* a-InGaZnO4 obtained at a quenching rate of 3 K ps⁻¹, O atom (bonded to 3 In and 1 Ga; 2.53 Å from the defect) at an O vacancy holding one H (charge -1; as H on metal; the missing O was bonded to 2 Ga and 1 Zn; nearest metals Zn at 1.4 Å, Ga at 1.4 Å, Ga at 2.0 Å, Zn at 3.4 Å and Zn at 3.7 Å): r2SCAN (remark: such values missed their lab check; a learned potential made the glass; it may ionize in a larger cell; metals trap two of the electrons, and in HSE06 such forms are almost never as stable as charge +1) quadrupole coupling C_Q of ¹⁷O -1.57 MHz, field-gradient asymmetry η 0.87
* amorphous InGaZnO_x (In/Ga/Zn molar ratio 5/1/3), O atom (bonded to 2 In and 2 Zn; 3.16 Å from the defect) at an O vacancy holding one H (charge +1; as H on metal; the missing O was bonded to 3 In and 1 Zn; nearest metals In at 1.9 Å, In at 2.5 Å, In at 2.5 Å, Zn at 2.6 Å and In at 3.3 Å): HSE06 on r2SCAN geometries (remark: such values missed their lab check; a learned potential made the glass; includes a lasting rearrangement of the glass) quadrupole coupling C_Q of ¹⁷O -1.98 MHz
* indium gallium oxide (amorphous, 3 In per 1 Ga), O atom (bonded to 2 In and 1 Ga; 3.29 Å from the defect) at an O vacancy (charge 0; the missing O was bonded to 1 In and 2 Ga; nearest metals Ga at 2.0 Å, In at 2.0 Å, Ga at 2.7 Å, Ga at 3.2 Å and In at 3.5 Å): LAK on r2SCAN geometries (remark: such values missed their lab check; a learned potential made the glass) quadrupole coupling C_Q of ¹⁷O 5.79 MHz